| crystal | method | Poisson's ratio (Hill) | aggregate compressional wave velocity VP [km s⁻¹] | polycrystalline transverse sound velocity [km s⁻¹] | Debye temperature derived from elastic moduli [K] |
|---|---|---|---|---|---|
| CsCl-type LiMg | GGA-PBEsol | 0.230 | 6.168 | 3.652 | 443.8 |